DFT results

- ScInZnSe₃ (Cmcm), biaxially strained by +2% in the (010) plane: r²SCANh calculated min. direct gap 2.006 eV, strain-induced change in total energy 5.291 meV atom⁻¹, average in-plane stress (tensile positive) 1.658 GPa
- AgZn2AlO4 (I-42m): PBEsol+U calculated VBM–CBM gap 0.4 eV
- Sr3PdAs4 (Immm), +2.4% biaxial strain in the (001) plane: r²SCAN lattice parameter a 4.900 Å, b lattice parameter 5.965 Å, c 15.36 Å, ρ_calc 4.948 g/cm³, average nearest-neighbor distance 2.782 Å, smallest first-neighbour distance of palladium 2.520 Å
- Hf₃N₄ (C2/m), ε_biax = -2.25% in the (001) plane, all other strains zero: PBEsol (remark: doubtful) average high-frequency dielectric constant 10.64, mean long-wavelength refractive index 3.262
- La2Cu (I4/mcm): MS0 volume 28 A^3/atom
- In4P2BiSb (P-4m2): HSE06 calculated VBM–CBM gap 0.0 eV
- MnCrAl (P4/nmm): PBEsol elastic constant C33 307.1 GPa, elastic constant C44 144.3 GPa, ν (Hill average) 0.244, longitudinal acoustic velocity (polycrystalline average) 7.788 km/s, polycrystalline transverse sound velocity 4.531 km/s, Debye temperature derived from elastic moduli 659.1 K
- CrAl₄ (Im3̄m): LDA (remark: doubtful: the gap is so narrow that the bands may be crossed or inverted) calculated VBM–CBM gap 0.1 eV
- ordered In₀.₆Al₀.₄P₀.₆Sb₀.₄ (Imm2): LDA ΔE_f -0.2 eV atom⁻¹
- MoAu (Pmmn): HSE03 DOS near E_F (about ±0.2 eV) 0.534 states/eV per atom, average band velocity magnitude at E_F 5.143 10⁵ m/s
- Bi₂O₂Se (I4/mmm), ε_[100] = -1%, uniaxial: DD-RSH-CAM calculated min. direct gap 2.066 eV
- TeO2 (C2), -3% biaxial strain in the (100) plane: PBEsol (remark: doubtful: it relaxed to a cell whose proportions differ from the given one's by over 8%) ε(0) 21; vs observed: unstrained TeO2 (P41212): static permittivity 23.4 (single crystal, 298 K)